At the HSE06 hybrid DFT level, Pt(Ga) in zinc-blende GaAs (charge -2, spin 1/2, about Cs symmetry, nucleus: As with 1 Pt at 2.42 Å and 3 Ga at 2.43 to 2.44 Å, 2.42 Å from the atom with the most spin) (remark: rough, as it's sensitive to the k-mesh) shows a ⁷⁵As nuclear quadrupole coupling constant of -12.8 MHz and an asymmetry parameter η of 0.41.